Ge4SiC3 (space group Pmm2), 8 GPa
functional: rev-vdW-DF2
theoretical band gap: 0.0 eV

ordered Zr0.5Ti0.5Co (space group Fm-3m), -2.4% (111) biaxial strain
functional: DFT-r2SCAN
lattice constant a: 6.161 Å
density: 7.308 g/cm³
mean distance to the nearest neighbour: 2.634 Å
shortest distance from Zr to its first shell of neighbours: 2.650 Å
longest distance from Zr to its first shell of neighbours: 2.721 Å
strain normal to the (111) plane: 2.325 %

HP2-SiS2 (space group P21/c)
functional: evGW@r2SCAN
theoretical band gap: 4.5 eV

SrCd2Br6 (space group C2/m)
functional: DFT-r2SCAN
remark: doubtful
hole mass (harmonic mean over directions): 1.428 m_e

B2PAs (space group P3m1)
functional: DFT (LDA)
theoretical band gap: 1.0 eV

MoCrS4Cl (space group P4/nmm)
functional: DFT-HSE06
remark: doubtful: it includes the strain energy of another functional's geometry
formation energy: -0.5 eV/atom

In2Al3AgSe8 (space group P-4)
functional: DFT-PBEsol
formation energy: -0.6 eV/atom

MgAl2Se4 (space group Aem2)
functional: DFT-PBEsol
hole mass (harmonic mean over directions): 1.013 m_e
energy relative to the I-4 order: 17.98 meV/atom